According to r2SCAN+rVV10, C22H12N4 in P-1 has a nearest neighbours (C–H) of 1.08 Å, a nearest neighbours (C–N) of 1.16 Å and a nearest neighbours (C–C) of 1.35 Å.
According to DFT-r2SCAN, LiMgHgF<sub>6</sub> in C2/c has a nearest neighbours (Li–F) of 1.89 Å, a nearest neighbours (Mg–F) of 1.92 Å and a nearest neighbours (Hg–F) of 2.10 Å.
At the DFT-r2SCAN level, Cr<sub>3</sub>RuN in Pm-3m shows a nearest neighbours (Cr–N) of 1.95 Å and a nearest neighbours (Cr–Ru) of 2.75 Å.
According to DFT-r2SCAN, RbTa(AsO<sub>4</sub>)<sub>2</sub> in C2/m has a nearest neighbours (As–O) of 1.62 Å, a nearest neighbours (Ta–O) of 1.95 Å and a nearest neighbours (Rb–O) of 2.98 Å.
According to DFT-r2SCAN, platinum monosilicide (PtSi) in Cmcm has a nearest neighbours (Pt–Si) of 2.39 Å.
At the r2SCAN+rVV10 level, Na<sub>4</sub>BaSb<sub>2</sub> in R-3m shows a nearest neighbours (Na–Sb) of 3.04 Å and a nearest neighbours (Ba–Sb) of 3.72 Å.
At the DFT-r2SCAN level, ScNi2In2 in P-3m1 shows a nearest neighbours (Ni–In) of 2.58 Å and a nearest neighbours (Sc–Ni) of 2.65 Å.
According to DFT-r2SCAN, RhAu2Zn5 in I4/mmm has a nearest neighbours (Rh–Zn) of 2.64 Å, a nearest neighbours (Zn–Zn) of 2.64 Å and a nearest neighbours (Au–Zn) of 2.67 Å.
At the r2SCAN+U level, NiTa2O6 in P321 shows a nearest neighbours (Ta–O) of 1.90 Å and a nearest neighbours (Ni–O) of 2.04 Å.
At the DFT-r2SCAN level, SnIr<sub>3</sub>Te<sub>5</sub> in P2/m shows a nearest neighbours (Ir–Te) of 2.62 Å and a nearest neighbours (Sn–Ir) of 2.69 Å.
At the r2SCAN+rVV10 level, K<sub>3</sub>Tl<sub>3</sub>CaI<sub>8</sub> in R-3m shows a nearest neighbours (Ca–I) of 3.16 Å, a nearest neighbours (K–I) of 3.46 Å and a nearest neighbours (Tl–I) of 3.48 Å.
At the DFT-r2SCAN level, MgRhZn<sub>6</sub> in P6/mmm shows a nearest neighbours (Zn–Zn) of 2.50 Å and a nearest neighbours (Mg–Rh) of 2.74 Å.
At the DFT-r2SCAN level, Y2Ir7 in R-3m shows a nearest neighbours (Ir–Ir) of 2.61 Å and a nearest neighbours (Y–Ir) of 3.01 Å.
According to DFT-r2SCAN, PdAu<sub>8</sub>Zn<sub>2</sub> in C2/m has a nearest neighbours (Au–Zn) of 2.73 Å and a nearest neighbours (Pd–Au) of 2.80 Å.
According to DFT-r2SCAN, MgPt<sub>5</sub>Zn<sub>2</sub> in I4/mmm has a nearest neighbours (Pt–Zn) of 2.62 Å, a nearest neighbours (Mg–Pt) of 2.79 Å and a nearest neighbours (Pt–Pt) of 2.79 Å.
At the DFT-r2SCAN level, Ba<sub>5</sub>Ge<sub>4</sub> in C2/m shows a nearest neighbours (Ge–Ge) of 2.63 Å and a nearest neighbours (Ba–Ge) of 3.42 Å.